Q: What does HLE17 give for Ga2Al5P7 (R3m) (+2% uniaxial strain along [11-20])?
A: The calculated smallest direct gap is 2.358 eV.

Q: What does DFT-HSE06 give for PbHgSeTe (P3m1)?
A: The calculated smallest direct gap is 0.306 eV.

Q: What does DFT-HSE06 give for Ba₂BiBr (R3̄m) (-2% biaxial strain in the (0001) plane)?
A: The calculated smallest direct gap is 1.484 eV, the energy relative to the unstrained cell is 4.341 meV/atom and the mean in-plane stress, positive in tension is -0.857 GPa.

Q: What does DFT-r2SCAN give for In₂Ga₄AlP₇ (R3m)?
A: The calculated smallest direct gap is 1.537 eV.